Simulation summary

crystal & case & method & remark & minimum intra-cluster Co-Co bond length [angstrom] & distance to the nearest surface O atom [angstrom] & net Bader charge of the cluster [e] & cluster net spin magnetic moment from Hirshfeld analysis [μB] & cluster–substrate binding energy excluding the relaxation of the detached cluster (positive = bound) [eV] \\
\hline
Co_4 cluster on α-cristobalite SiO$_2$(101) with 4.9 single silanols per nm² & energetically best mounded or standing shape & r²SCAN+rVV10 & - & 2.19 & 1.99 & 0.15 & 8.0 & 1.81 \\
cluster of 4 Co atoms on the bare IrO$_2$(110) surface & energetically best mounded or standing shape & r²SCAN+rVV10 & the thin slab distorts & 2.22 & 1.86 & 2.07 & 8.9 & 10.15 \\
2-atom Co cluster on the bare m-WO$_3$(001) surface & lowest-energy flat-lying configuration & r²SCAN+rVV10 & an atom lies within the surface & 2.53 & 1.90 & 1.79 & 4.0 & 5.77 \\
4-atom Co cluster on TiN(111) with a complete O overlayer continuing the N sublattice and H on a third of the O & lowest-energy flat-lying configuration & r²SCAN+rVV10 & an idealized termination & 2.27 & 1.92 & 1.01 & 8.9 & 3.79 \\